Simulation summary

Compound & Symmetry & Method & Remark & Result \\
\hline
Pd3Au2Zn & Cmmm & r2SCAN & - & real part of the dielectric function at 633 nm -9.3; imaginary part of the dielectric function at 633 nm 18 \\
SmNiGe & Pnma & r2SCAN & 4f levels left out & calculated band gap 0.0 eV \\
double perovskite NaLa2IrO6 & - & r2SCAN & - & highest spin moment in any atom-centred sphere 0.82 μ_B; ΔE (lowest non-altermagnetic order minus lowest altermagnetic order) -11 meV per magnetic atom \\
KAsSeS & Cc & r2SCAN+rVV10 shifted to the HSE06 gap & - & refractive index at 589 nm for light polarized along a 2.45; nb(589 nm) 2.54; refractive index along c* at a wavelength of 589 nm 2.95 \\
MgPd6Al & P4/mmm & r2SCAN & - & average partial charge on magnesium by Bader partitioning 1.62 e; average partial charge on palladium by Bader partitioning -0.56 e; average partial charge on aluminum by Bader partitioning 1.75 e \\
TlAgPbF6 & P4_2nm & r2SCAN & - & average atomic basin volume of thallium from Bader analysis 15.7 Å3; average atomic basin volume of silver from Bader analysis 20.9 Å3; average atomic basin volume of lead from Bader analysis 22.6 Å3; average atomic basin volume of fluorine from Bader analysis 16.8 Å3 \\
Fr2GeSe3 & C2/m & r2SCAN+rVV10 & - & average atomic basin volume of francium from Bader analysis 44.7 Å3; average atomic basin volume of germanium from Bader analysis 16.1 Å3; average atomic basin volume of selenium from Bader analysis 41.6 Å3 \\
TaNb2Ir3 & P4/mmm & r2SCAN & - & imaginary part of the interband dielectric function at 3 eV 27; imaginary part of the interband dielectric function at 5 eV 14 \\
La8CSe4S3 & R-3m & r2SCAN+rVV10 & - & calculated band gap 0.0 eV \\
AgCuO2 & C2/m & r2SCAN & - & average atomic basin volume of silver from Bader analysis 16.1 Å3; average atomic basin volume of copper from Bader analysis 9.5 Å3; average atomic basin volume of oxygen from Bader analysis 11.2 Å3 \\
TlCdAsCl6 & P312 & r2SCAN+rVV10 & - & me* (DOS) 3.0 m0; NC (300 K) 1.3e+20 cm^-3; energy separation between the two lowest conduction bands 0.19 eV; effective mass of holes 1.4 m0; effective hole mass for density of states calculations 1.4 m0; effective valence band density of states (300 K) 4.2e+19 cm^-3 \\
ThPaNi2As2 & P-3m1 & r2SCAN & - & volume 19 Å³ per atom \\